{"formula": "gaseous (CH2SiCl2)2⁻", "case": "doublet, anion of: 1,1,3,3-tetrachloro-1,3-disilacyclobutane", "xc": "ωB97X-D3(BJ)", "least positive Hirshfeld charge at a single Cl center [e]": -0.32, "most positive Hirshfeld charge on a single Cl atom [e]": -0.17, "least positive Hirshfeld charge at a single Si center [e]": 0.16, "most positive Hirshfeld charge on a single Si atom [e]": 0.32, "partial charge per CH2 group (Hirshfeld) [e]": -0.26, "lowest spin population on an individual chlorine atom from Hirshfeld analysis": 0.01}
{"formula": "neutral K atom interacting with a neutral Ir atom in vacuum", "case": "lowest-energy spin-unrestricted solution found", "xc": "scalar-relativistic r2SCAN", "total spin squared ⟨S²⟩ at an interatomic distance of 0.3 Å": 0.00, "total spin squared ⟨S²⟩ at an interatomic distance of 0.35 Å": 0.00, "total spin squared ⟨S²⟩ at an interatomic distance of 0.4 Å": 0.00, "total spin squared ⟨S²⟩ at an interatomic distance of 0.45 Å": 0.00, "total spin squared ⟨S²⟩ at an interatomic distance of 0.5 Å": 0.00, "total spin squared ⟨S²⟩ at an interatomic distance of 0.6 Å": 0.00}
{"formula": "atomic F adsorbed on fluorinated MgO(111), with 13.1 bridging F per nm²", "case": "adsorbate surface density 1.09 × 10¹⁸ m⁻²", "xc": "r2SCAN+rVV10", "remark": "the gap nearly closes, so it's sensitive to the cell and method; a bond of the surface opens", "nonlocal correlation contribution to the adsorption energy (dispersion) [eV]": 0.04, "zero-point energy change upon adsorption (ΔZPE) [eV]": 0.04, "maximum harmonic frequency of the adsorbate [cm^-1]": 655}
{"formula": "the gas-phase ion-pair formation e⁻ + Ru(chd)(CO)2 → Ru(CO)2⁻ + chd⁺ + e⁻", "case": "chd: 1,3-cyclohexadiene", "xc": "r2SCAN-D4//ωB97X-D3(BJ)", "remark": "not checked against measurements", "reaction threshold energy from thermochemistry at 0 K [eV]": 9.04}
{"formula": "the aqueous half-reaction [MoO3Cl]⁻ + 2 H2O + H⁺ + e⁻ ⇌ [MoOCl(OH)3(H2O)]⁻", "xc": "r2SCAN-D4/SMD//B3LYP-D4 with 12 explicit outer waters", "remark": "the method's mean absolute error on like measurements is 0.30 V", "standard half-cell reduction potential versus SHE [V]": -0.07}
{"formula": "reaction Ti(CH3CH(CH3)O)* → Ti(CH3C(CH3)O)* + H* on Al-terminated Al3Ti(110)", "xc": "optB88-vdW//rev-vdW-DF2", "remark": "this method puts whole depositions too far uphill", "reaction energy relative to isolated adsorbed species, without coadsorbate interactions [eV]": 0.55}
{"formula": "single Ru atom on freestanding pristine monolayer HfS2 in the 1T phase", "xc": "rev-vdW-DF2 on r2SCAN+rVV10 geometries", "remark": "not checked against measurements; assumes that the spin changes freely", "ΔE‡ for passage through the sheet, relative to the landing site [eV]": 2.14}
{"formula": "α-AlF3(01-12) with one extra AlF3 formula unit", "case": "reaction Al* + 3 F* + 3 SiBr4(g) → AlBr3(g) + 3 SiFBr3(g) at the added Al atom (originally bonded to 5 F), 1.92 nm² supercell", "xc": "HSE06-D3(BJ)//r2SCAN+rVV10", "remark": "r2SCAN+rVV10 missed its lab check on which materials etch", "overall reaction energy per atom removed [eV]": 2.37}